Calculated properties

HCHO_ads on molybdenum (111) was studied in rev-vdW-DF2, where its ΔE_ZPE upon adsorption equals 0.06 eV, its sum of net atomic Bader charges over the adsorbate equals -0.96 e, its work function change upon adsorption at one adsorbate per 1.2 nm² equals -0.08 eV and its largest harmonic frequency of the adsorbed species equals 2946 1/cm.

adsorbed CH₃C(CH₃)O on the Si termination of C49-TiSi₂(021) (indexed with a < c < b) was studied in rev-vdW-DF2 (remark: the surface itself rearranges), where its ΔE_ZPE upon adsorption equals 0.05 eV, its sum of net atomic Bader charges over the adsorbate equals -1.06 e, its work function change upon adsorption at one adsorbate per 1.36 nm² equals -0.36 eV and its largest harmonic frequency of the adsorbed species equals 3008 1/cm.

BH2OC(CH3)(CHC(CH3)(O)) adsorbed on Rh(111) was studied in rev-vdW-DF2 (remark: some starts fell apart, so it may be short-lived), where its ΔE_ZPE upon adsorption equals -0.2 eV, its sum of net atomic Bader charges over the adsorbate equals -0.50 e, its work function change upon adsorption at one adsorbate per 1.01 nm² equals -0.75 eV and its largest harmonic frequency of the adsorbed species equals 3040 1/cm.

Si(CH₃)₃(OC(CF₃)(CHC(CF₃)(O)))(ads) on Ru(0001) was studied in rev-vdW-DF2, where its ΔE_ZPE upon adsorption equals -0.07 eV, its sum of net atomic Bader charges over the adsorbate equals -1.04 e, its work function change upon adsorption at one adsorbate per 1.59 nm² equals -0.59 eV and its largest harmonic frequency of the adsorbed species equals 3063 1/cm.